DFT results

compound	space group	method	result
VRu₂Ir₆	C2/m	DFT-r2SCAN	unscreened plasma frequency 5.41 eV; vF,rms 4.08 ×10⁵ m/s; interconnect figure of merit ρλ 7.63 ×10⁻¹⁶ Ω m²; ωp,min 5.09 eV; maximum plasma frequency 5.60 eV; ρ0λ along the best axis 7.17 ×10⁻¹⁶ Ω m²
YPd4Ag	F-43m	DFT-r2SCAN	unscreened plasma frequency 4.41 eV; vF,rms 4.21 ×10⁵ m/s; interconnect figure of merit ρλ 11.8 ×10⁻¹⁶ Ω m²
Ba₂SrPt₂	C2/m	DFT-r2SCAN	unscreened plasma frequency 2.54 eV; vF,rms 4.50 ×10⁵ m/s; interconnect figure of merit ρλ 38.3 ×10⁻¹⁶ Ω m²; ωp,min 2.18 eV; maximum plasma frequency 3.05 eV; ρ0λ along the best axis 31.1 ×10⁻¹⁶ Ω m²
MgAgAu₄	C2/m	DFT-r2SCAN	unscreened plasma frequency 7.33 eV; vF,rms 11.7 ×10⁵ m/s; interconnect figure of merit ρλ 11.1 ×10⁻¹⁶ Ω m²; ωp,min 7.31 eV; maximum plasma frequency 7.37 eV; ρ0λ along the best axis 10.7 ×10⁻¹⁶ Ω m²
Fe5Ir	P4/mmm	DFT-r2SCAN	unscreened plasma frequency 5.31 eV; vF,rms 5.43 ×10⁵ m/s; interconnect figure of merit ρλ 11.1 ×10⁻¹⁶ Ω m²; ωp,min 5.07 eV; maximum plasma frequency 5.43 eV; ρ0λ along the best axis 10.1 ×10⁻¹⁶ Ω m²
Sr3Zn2Ga4	P-6m2	DFT-r2SCAN	unscreened plasma frequency 3.59 eV; vF,rms 4.89 ×10⁵ m/s; interconnect figure of merit ρλ 23.2 ×10⁻¹⁶ Ω m²; ωp,min 0.78 eV; maximum plasma frequency 4.36 eV; ρ0λ along the best axis 16.1 ×10⁻¹⁶ Ω m²
Mg2Au4AlSn	R-3m	DFT-r2SCAN	unscreened plasma frequency 6.53 eV; vF,rms 10.6 ×10⁵ m/s; interconnect figure of merit ρλ 12.6 ×10⁻¹⁶ Ω m²; ωp,min 6.44 eV; maximum plasma frequency 6.57 eV; ρ0λ along the best axis 12.5 ×10⁻¹⁶ Ω m²
La₂Zn₃Al	Imm2	DFT-r2SCAN	unscreened plasma frequency 3.42 eV; vF,rms 3.65 ×10⁵ m/s; interconnect figure of merit ρλ 16.3 ×10⁻¹⁶ Ω m²; ωp,min 3.24 eV; maximum plasma frequency 3.65 eV; ρ0λ along the best axis 14.3 ×10⁻¹⁶ Ω m²